## PbO (space group #146)
optB86b-vdW results
density: 9.28 g/cm³
energy above competing phases: 26 meV/atom
observed: PbO (phase not stated): density = 9.21 g/cm³

## ZrFe4Co8 (space group I4/mmm)
r²SCAN results
formation energy: -0.11 eV/atom